GeSSb (C2/m, #12)
functional: rev-vdW-DF2
enthalpy of formation: -0.11 eV per atom

GeRa2 (Fm-3m, #225)
functional: r2SCAN
enthalpy of formation: -0.45 eV per atom